Computed values

## K3Ba2US6 in C2/m, no. 12, at T = 600 K
r2SCAN+rVV10 results
lattice thermal conductivity within one 100 nm grain (a): 0.84 W/(m K)
lattice thermal conductivity within one 100 nm grain (b): 0.76 W/(m K)
lattice thermal conductivity within one 100 nm grain (c): 0.54 W/(m K)

## RbDy(SO4)2 in Pnna, no. 52, at T = 300 K
r2SCAN meta-GGA results
lattice thermal conductivity within one 100 nm grain (a): 1.7 W/(m K)
lattice thermal conductivity within one 100 nm grain (b): 0.55 W/(m K)
lattice thermal conductivity within one 100 nm grain (c): 2.2 W/(m K)